{"compound": "CHCHCHCCHCH adsorbed on Rh(100)", "method": "RPBE//rev-vdW-DF2", "remark": "the same calculation in rev-vdW-DF2 missed its lab check", "formation energy referenced to gas-phase CH4 and H2 [eV]": 7.05}